First-principles data

## a single Cu adatom on Cu(111) with W in a quarter of its top layer
RPBE results
remark: the same calculation in r2SCAN+rVV10 missed its lab check on metal adatoms; the added element's arrangement is assumed
adatom adsorption energy, E_ads = E(slab+atom) − E(slab) − E(atom): -2.530 eV

## a single Al adatom on one layer of pseudomorphic Al on Ru(0001)
RPBE results
remark: the same calculation in r2SCAN+rVV10 missed its lab check on metal adatoms; the added element's arrangement is assumed
adatom adsorption energy, E_ads = E(slab+atom) − E(slab) − E(atom): -2.374 eV